Crystal & Symmetry & System & Theory & Remark & Result \\
\hline
Sr2Ag & Pnnm & at 1 GPa & DFT-r2SCAN & - & frequency of the lowest Γ-point optical mode (negative values denote imaginary frequencies) 39.58 cm^-1 \\
In$_2$AlGaAs$_2$Sb$_2$ & Pm & under biaxial strain of +3% in the (001) plane, other dimensions fixed & PET-OMAD-S (machine-learned potential) & without LO-TO splitting & ω$_{max}$(Γ) 303 cm^-1 \\
NbMo$_2$Se$_2$Te$_4$ & P3m1 & (0001) plane strained biaxially by -3% & DFT (LDA) & - & DOS within ~0.2 eV of E$_F$ 0.437 states/eV per atom \\
MgHgZn2Se4 & I-42m & - & DFT-PBEsol & doubtful & total (electronic + ionic) dielectric constant 11.7 \\
BVO$_4$ & I4$_1$/amd & - & DFT-HSE06 & - & calculated E$_g$ (direct) 2.425 eV \\
BiNO$_2$F$_6$ & Cmmm & external pressure of 3 GPa & PBEsol+D3(BJ) & - & calculated energy gap 1.92 eV \\
Hf$_2$Zr$_2$C & P$\bar{3}$m1 & - & HSEsol & - & calculated energy gap 0.00 eV \\
SnBeSeTe & P63mc & - & DFT (LDA) & doubtful: the gap is so narrow that the bands may be inverted & harmonic average of the effective mass of holes over crystal directions 0.324 m₀ \\
CdTe & - & [001], [110] shear strain component = +2.25% & PET-MAD-S 1.6+D3(BJ) (machine-learned potential) & - & strain-induced change in total energy 0.733 meV per atom; shearing stress (τ) 0.344 GPa \\
Hg$_6$S$_3$Se$_2$Te & P3m1 & - & Stillinger-Weber (force field) & - & single-crystal elastic constant C44 17.96 GPa; ν (Hill average) 0.348; longitudinal sound speed in the polycrystalline material 3.189 km s⁻¹; transverse elastic wave velocity in the polycrystal 1.538 km s⁻¹; θ$_D$ from elastic constants 170.8 K \\
TiMoRu$_3$Ir$_3$ & P4mm & - & DFT (LDA) & - & DOS within ~0.2 eV of E$_F$ 0.788 states/eV per atom \\
B$_3$P$_2$Sb & P3m1 & (0001) plane strained biaxially by -1.5% & AM05 & - & strain-induced change in total energy 7.155 meV per atom; average in-plane stress (σ$_{xx}$ + σ$_{yy}$)/2 (tensile > 0) -5.698 GPa \\
MgAl2O4 & Cmcm & +1% uniaxial strain along [001] & MACE-MPA-0 (machine-learned potential) & - & strain-induced change in total energy 0.925 meV per atom; uniaxial stress σ (positive in tension) 3.338 GPa \\
Ca$_3$Ag$_2$ & Immm & - & AM05 & - & V/N 28.4 A^3/atom \\
NbAgCo$_2$Ni$_2$ & Imm2 & - & DFT-PBEsol & - & V/N 12.2 A^3/atom \\
InGeBiS & P3m1 & - & mBEEF & - & electron band mass 0.32 m₀ \\